DFT results

According to DFT-PBEsol, GaCrMoC (P-3m1) has a ΔH<sub>f</sub> of -0.18 eV per atom.
According to GW (G0W0 from PBE), LiF<sub>2</sub>H (R-3m) has a computed minimum direct band gap of 12.71 eV.
At the MACE-MPA-0 (machine-learned potential) level, SnRh<sub>4</sub>Y<sub>2</sub>Mg<sub>2</sub>Si<sub>3</sub> (P-1) (P-1 order with 42% unlike pairs) shows a modulus of rigidity (Hill average) of 54.49 GPa, an E<sub>Hill</sub> of 139.4 GPa, a largest normal-mode wavenumber at the simulation cell's Brillouin-zone center of 340.9 cm⁻¹, an energy per atom referenced to the Cm atomic arrangement of -5.044 meV atom⁻¹, a Poisson's ratio (Voigt–Reuss–Hill average) of 0.279 and an isotropic aggregate V<sub>P</sub> of 5.212 km/s.
According to DFT-PBEsol, In<sub>6</sub>PdCa (P4/mmm) has a reflectance R at λ = 589 nm of 71.58 %, a refractive index n (λ = 589 nm) of 3.125, a k (589 nm) of 5.193, a refractive index n (λ = 193 nm) of 0.510 and a k (193 nm) of 1.808.
At the evGW0@r²SCAN level, a sheet of PbFI shows a computed band gap E<sub>g</sub> of 4.19 eV.
At the DFT-r2SCAN level, Pt<sub>2</sub>SrAs (I-42d) shows a mean atomic volume of 26.4 Å³ per atom.
At the WC level, In<sub>3</sub>Pd<sub>2</sub>Gd (P6/mmm) shows a magnetic moment per atom of 1.19 μB per atom.
According to PET-MAD-S 1.6 (machine-learned potential), SnCu<sub>2</sub>SbBi<sub>2</sub> (Cm) (remark: without LO-TO splitting) has a highest-frequency Γ mode without LO–TO splitting of 168 cm⁻¹.
At the mBEEF level, Zr<sub>5</sub>Sb (Cmmm) (remark: doubtful: it includes the strain energy of another functional's geometry) shows a ΔH<sub>f</sub> of -0.31 eV per atom.
At the DFT-PBEsol level, FeSeO (P2<sub>1</sub>/c) (+2.4% biaxial strain in the (100) plane) shows a strain energy E<sub>s</sub> of 15.04 meV atom⁻¹ and a mean biaxial stress (tension positive) of 8.278 GPa.
At the DFT-PBEsol level, AuPtTaMg (P4/nmm) shows a density of electronic states g(E) within roughly 0.4 eV on either side of the Fermi level of 0.572 states/eV per atom.
According to TM, rutile MgF2 (P42/mnm) (+3% biaxial strain in the (110) plane) has a strain energy E<sub>s</sub> of 13.17 meV atom⁻¹ and a mean biaxial stress (tension positive) of 7.021 GPa.
At the HSE06+D3 level, LiCdI3 (C2/m) (+1.6% uniaxial strain along [100]) shows a mean atomic volume of 38.4 Å³ per atom.
At the DFT-HSE06 level, Al<sub>2</sub>Ca<sub>2</sub>O<sub>5</sub> (Ima2) (at 2 GPa) shows a computed minimum direct band gap of 5.368 eV.
At the r²SCAN+rVV10 level, Zn<sub>2</sub>Sn<sub>2</sub>SeTe<sub>3</sub> (P3m1) shows a mean atomic volume of 35.1 Å³ per atom.
According to DFT-PBEsol, GaMg<sub>2</sub>BaO<sub>4</sub>F (I4/mcm) has a directionally averaged hole effective mass (harmonic mean) of 2.265 m_0.
At the DFT-PBEsol level, SnGe<sub>4</sub>Te<sub>5</sub> (Cm) (-1% uniaxial strain along [100]) shows a maximum first-shell Te–neighbour separation r<sub>max</sub> of 3.240 Å and an average Poisson strain of 0.233 %.
According to DFT-r2SCAN, Pt<sub>7</sub>Ni<sub>2</sub> (Fmmm) has a computed band gap E<sub>g</sub> of 0.00 eV.
At the r²SCAN+SOC level, L12 Cu<sub>3</sub>Ag shows a mean atomic volume of 12.9 Å³ per atom.
At the DFT-PBEsol level, Be3Hg2S3Te2 (I-4m2) shows a mean atomic volume of 21.4 Å³ per atom.
At the DFT-PBEsol level, In<sub>3</sub>Ag<sub>3</sub>Y<sub>3</sub>SrBa<sub>2</sub> (Imm2) shows a density of electronic states g(E) within roughly 0.4 eV on either side of the Fermi level of 0.721 states/eV per atom.
At the SCAN+rVV10 level, PbBa<sub>4</sub>O<sub>5</sub> (I4/m) shows a ΔH<sub>f</sub> of -2.54 eV per atom.
According to DFT-r2SCAN, URbO<sub>3</sub>Cl (P2<sub>1</sub>/m) (+1% uniaxial strain along [100]) has a maximum first-shell Rb–neighbour separation r<sub>max</sub> of 3.666 Å and an average Poisson strain of -0.268 %.
According to DFT-r2SCAN, TiHf2VO8 (C222) has a mean atomic volume of 12.6 Å³ per atom.
At the optB86b-vdW level, C18H4Cl4N4S4 (P-1) (at 1.5 GPa) shows a computed band gap E<sub>g</sub> of 1.15 eV.
At the PET-OMat-S (machine-learned potential) level, Cr4Cu2CN (Pmm2) (+1.5% uniaxial strain along [001]) shows a mean atomic volume of 10.9 Å³ per atom.
According to DFT-PBEsol, UPSe (P4/nmm) (+0.8% uniaxial strain along [001]) has an average Poisson strain of -0.221 %.
At the LDA+SOC level, Mo2GaC MAX phase (P63/mmc) (-1.6% uniaxial strain along [0001]) shows a density of electronic states g(E) within roughly 0.2 eV on either side of the Fermi level of 0.585 states/eV per atom.
At the DFT-PBEsol level, MnK<sub>2</sub>GeF<sub>6</sub> (R-3) shows a mean atomic volume of 15.4 Å³ per atom.
At the rev-vdW-DF2 level, TcCl6 (P-31m) shows a density of electronic states g(E) within roughly 0.2 eV on either side of the Fermi level of 0.630 states/eV per atom, a spin polarization near the Fermi level of 59.38 % and a maximum atom-resolved spin moment of 0.799 μ_B.
At the rMS-RPBEl level, WO2 (C2/c) (remark: doubtful: it includes the strain energy of another functional's geometry) shows a ΔH<sub>f</sub> of -1.47 eV per atom. When WO2 (P21/c) is measured, the formation enthalpy is -570 kJ/mol (298 K).
According to r²SCAN+SOC, Fe<sub>2</sub>Y<sub>4</sub>In<sub>3</sub> (P2/m) has a magnetic moment per atom of 0.34 μB per atom.